Calculated properties

Calculations on Ge1 Hf2 S4 Te1 in P3m1 with HSE06 yield a total magnetic moment per atom of 0.00 μB per atom.

Calculations on Li4 O22 Po1 Ta7 in R3 with r2SCANh yield a total magnetic moment per atom of 0.00 μB per atom.

With r²SCAN, we obtain for B2 Ga1 V1 W1 in Pmmn a total magnetic moment per atom of 0.00 μB per atom.

With r²SCAN, we obtain for Ca7 F2 H12 in C2/m a total magnetic moment per atom of 0.00 μB per atom.

Calculations on SnSe2 in P63mc with r2SCAN+rVV10 yield a total magnetic moment per atom of 0.00 μB per atom.

Calculations on Ba1 Pt1 Ra1 in R-3m with r2SCAN+rVV10 yield a total magnetic moment per atom of 0.00 μB per atom.

Calculations on O4 Sr5 in C2/m with r2SCAN+rVV10 yield a total magnetic moment per atom of 0.00 μB per atom.

With r²SCAN, we obtain for tin tungstate in Pnma a total magnetic moment per atom of 0.00 μB per atom.

With r²SCAN, we obtain for Se1 W1 in P63/m a total magnetic moment per atom of 0.00 μB per atom.

With r²SCAN, we obtain for Gd3 N1 Te3 in Pnma (remark: the magnetic order is undecided) a total magnetic moment per atom of 1.00 μB per atom.

Calculations on Sn3 Te4 Zn1 Zr4 in P-42m with r²SCAN yield a total magnetic moment per atom of 0.00 μB per atom.

Calculations on Ba2CuH4Cl in Ama2 with r²SCAN yield a total magnetic moment per atom of 0.00 μB per atom.

Calculations on Na2Ba9Sn3O4 in Cmmm with r2SCAN+rVV10 yield a total magnetic moment per atom of 0.00 μB per atom.

Calculations on Mg2Cu3Ga in R-3m with r²SCAN yield a total magnetic moment per atom of 0.00 μB per atom.

With r2SCAN+rVV10, we obtain for Al2 Sn1 Te1 in I-42d a total magnetic moment per atom of 0.00 μB per atom.

Calculations on As4 Cr1 Fe3 in P-42m with r²SCAN (remark: the magnetic order is undecided) yield a total magnetic moment per atom of 0.75 μB per atom.

Calculations on Na5 S8 Ta1 W1 in P-4 with r²SCAN yield a total magnetic moment per atom of 0.00 μB per atom.

Calculations on Mg8Zn9Al3 in Im-3 with r²SCAN yield a total magnetic moment per atom of 0.00 μB per atom.

Calculations on FeGa(AsO4)2 in I-4 with r2SCAN+U yield a total magnetic moment per atom of 0.00 μB per atom.

Calculations on germanium difluoride in P212121 with r²SCAN yield a total magnetic moment per atom of 0.00 μB per atom.

Calculations on Cd1 O2 Sc1 in R-3m with r²SCAN yield a total magnetic moment per atom of 0.00 μB per atom.

With r²SCAN, we obtain for Co1 Mg1 S2 in I-42d a total magnetic moment per atom of 0.00 μB per atom.

Calculations on Ca2 Cu6 P5 in I4/mmm with r²SCAN yield a total magnetic moment per atom of 0.00 μB per atom.

With r²SCAN, we obtain for indium borate in R3 a total magnetic moment per atom of 0.00 μB per atom.